At the rVV10 level, orthorhombic AgYAl₄ (Immm, orthorhombic) (in the unit cell of MgYAl₄) shows a N(E) within ~0.2 eV of EF of 0.437 states/eV per atom.

According to PET-OMAD-S (machine-learned potential), Nb3Ru (Fm-3m) has an incompressibility of 201 GPa.

According to GGA-PBEsol, Y2O2ClI (P4mm) has a total (electronic + ionic) dielectric constant of 15.4.

At the r²SCAN level, trigonal CdMg₃SeTe₃ (P3m1, trigonal) shows a volume per atom of 32.2 Å³ per atom.